Simulation summary

We ran DFT (LDA) on P21/c Hf₀.₅Zr₀.₅O₂ with 12.5% of the cations replaced by Dy, charge-balanced by O vacancies at 3.12% site concentration (fully relaxed Hf₁₄Zr₁₄Dy₄O₆₂ supercell, one special quasi-random structure) (remark: not checked against measurements) and found that its energy difference from the polar Pca2_1 phase, E − E(Pca2_1) is -14.4 meV per formula unit.
We ran HSE06 on r2SCAN+rVV10 geometries on In,Nb co-doped antipolar orthorhombic Pbca ZrO₂ with 12.5% In and 12.5% Nb on the cation sites (fully relaxed Zr₂₄In₄Nb₄O₆₄ supercell, one special quasi-random structure) (remark: not checked against measurements) and found that its energy difference from the polar Pca2_1 phase, E − E(Pca2_1) is -2.2 meV per formula unit.
We ran HSE06 on r2SCAN+rVV10 geometries on charge-compensated Bi-doped tetragonal HfO₂ (P42/nmc) with Bi on 6.25% of cation sites and vacancies on 1.56% of O sites (fully relaxed Hf₃₀Bi₂O₆₃ supercell, one special quasi-random structure) (remark: the same calculation in r2SCAN+rVV10 missed its lab check; the tetragonal cell is distorted, and is tetragonal only on average) and found that its energy difference from the polar Pca2_1 phase, E − E(Pca2_1) is 41.0 meV per formula unit.
When m-phase ZrO₂ (P21/c) containing lutetium at 3.12% and niobium at 3.12% of all cations (fully relaxed Zr₃₀LuNbO₆₄ supercell, one special quasi-random structure) is calculated with DFT-r2SCAN (remark: not checked against measurements), the energy difference from the polar Pca2_1 phase, E − E(Pca2_1) is -48.5 meV per formula unit.
We ran DFT-PBEsol on monoclinic (P21/c) HfO₂ where Y occupies 12.5% of the cation sites and F occupies 6.25% of the anion sites (fully relaxed Hf₂₈Y₄O₆₀F₄ supercell, one special quasi-random structure) (remark: not checked against measurements) and found that its energy difference from the polar Pca2_1 phase, E − E(Pca2_1) is -52.8 meV per formula unit.
We ran DFT-r2SCAN on tetragonal (P42/nmc) HfO2 with Al on 6.25% of the cation sites and Nb on 6.25% of the cation sites (stress-free, one quasi-random Hf28Al2Nb2O64 cell) (remark: the same calculation in r2SCAN+rVV10 missed its lab check; the tetragonal cell is distorted, and is tetragonal only on average) and found that its energy difference from the polar Pca2_1 phase, E − E(Pca2_1) is 18.9 meV per formula unit.
We ran DFT-PBEsol on antipolar orthorhombic (Pbca) Hf₀.₅Zr₀.₅O₂ doped with 12.5 cat.% B, charge-compensated by oxygen vacancies on 3.12% of the O sites (fully relaxed Hf₁₄Zr₁₄B₄O₆₂ supercell, one special quasi-random structure) (remark: not checked against measurements) and found that its energy difference from the polar Pca2_1 phase, E − E(Pca2_1) is -4.5 meV per formula unit.
When t-phase (P42/nmc) ZrO₂ with Sn dopants on 6.25% of cation sites and non-charge-compensating vacancies on 3.12% of O sites (fully relaxed Zr₃₀Sn₂O₆₂ supercell, one special quasi-random structure) is calculated with r2SCAN+rVV10 (remark: this method missed its lab check), the energy difference from the polar Pca2_1 phase, E − E(Pca2_1) is 5.4 meV per formula unit.
We ran DFT (LDA) on P21/c Hf₀.₅Zr₀.₅O₂ with 6.25% of the cations replaced by Zn, charge-balanced by O vacancies at 3.12% site concentration (fully relaxed Hf₁₅Zr₁₅Zn₂O₆₂ supercell, one special quasi-random structure) (remark: not checked against measurements) and found that its energy difference from the polar Pca2_1 phase, E − E(Pca2_1) is -39.2 meV per formula unit.
We ran r2SCAN+rVV10 on antipolar orthorhombic Pbca HfO₂ with 1.56% uncompensated O vacancies on the O sites (σ = 0, Hf₃₂O₆₃ supercell) (remark: not checked against measurements) and found that its energy difference from the polar Pca2_1 phase, E − E(Pca2_1) is -20.1 meV per formula unit.
When Hf₀.₇₅Zr₀.₂₅O₂ with the monoclinic P21/c crystal structure (fully relaxed Hf₂₄Zr₈O₆₄ supercell, one special quasi-random structure) is calculated with HSE06 on r2SCAN+rVV10 geometries (remark: not checked against measurements), the energy difference from the polar Pca2_1 phase, E − E(Pca2_1) is -67.5 meV per formula unit.
We ran r2SCAN+rVV10 on antipolar orthorhombic HfO₂ (Pbca) with 3.12% of the cations replaced by Gd and 1.56% of the anions by F (fully relaxed Hf₃₁GdO₆₃F supercell, one special quasi-random structure) (remark: not checked against measurements) and found that its energy difference from the polar Pca2_1 phase, E − E(Pca2_1) is -18.1 meV per formula unit.